Compound & Symmetry & Case & Method & Remark & Result \\
\hline
Sr2Cu3InO7 & Pmmm & +2% uniaxial strain along [001] & r²SCAN & - & density of states within about 0.4 eV of the Fermi level 0.220 states/eV per atom \\
BiHf₂Pb₂Sr₂ & Cc & - & GGA-PBE & - & density of states within about 0.4 eV of the Fermi level 0.732 states/eV per atom \\
Ta3VS10 & P4mm & at 3 GPa & vdW-DF-cx & - & density of states within about 0.4 eV of the Fermi level 0.494 states/eV per atom; spin polarisation near the Fermi level 6.97 % \\
TiMn2 & P63/mmc & - & GGA-PBE & - & density of states within about 0.4 eV of the Fermi level 1.266 states/eV per atom \\
CoNi2GeSi2 & Pm & - & GGA-PBEsol & - & density of states within about 0.4 eV of the Fermi level 0.270 states/eV per atom \\
Hf₂O₈TaZr & Pmm2 & -1% (001) biaxial strain & GGA-PBEsol & doubtful & density of states within about 0.4 eV of the Fermi level 0.300 states/eV per atom \\
NiO & P4/nmm & - & r²SCAN+rVV10 & - & density of states within about 0.4 eV of the Fermi level 0.654 states/eV per atom \\
B₄CeIr₆Y & P6/mmm & - & GGA-PBEsol & - & density of states within about 0.4 eV of the Fermi level 0.652 states/eV per atom; spin polarisation near the Fermi level 7.85 %; largest spin moment on one atom 0.109 μB \\
FeSe & Cmme & - & LDA & - & density of states within about 0.4 eV of the Fermi level 0.713 states/eV per atom; largest spin moment on one atom 1.143 μB \\
K₄Sb₃ & Cmcm & - & GGA-PBEsol & - & density of states within about 0.4 eV of the Fermi level 0.342 states/eV per atom \\
Fe₂MnNi₆Pd₃ & Pmm2 & - & optB88-vdW & - & density of states within about 0.4 eV of the Fermi level 0.858 states/eV per atom; spin polarisation near the Fermi level -42.93 %; largest spin moment on one atom 3.465 μB \\
InGaTeSe & P2/m & at 1 GPa & WC & - & density of states within about 0.4 eV of the Fermi level 0.375 states/eV per atom \\
Cu₅In₃O₄ & Pm & under 2 GPa pressure & GGA-PBEsol & - & density of states within about 0.4 eV of the Fermi level 0.166 states/eV per atom \\
Se₈SnTaTi₂ & P2/m & under 1 GPa pressure & GGA-PBE & doubtful & density of states within about 0.4 eV of the Fermi level 0.356 states/eV per atom \\
FeMnPdPt & Pmmm & - & r²SCAN & - & density of states within about 0.4 eV of the Fermi level 0.537 states/eV per atom; largest spin moment on one atom 3.981 μB \\
Ta3Nb3CN5 & Cm & +1.6% biaxial strain in the (001) plane, other dimensions held & GGA-PBE & - & density of states within about 0.4 eV of the Fermi level 0.283 states/eV per atom \\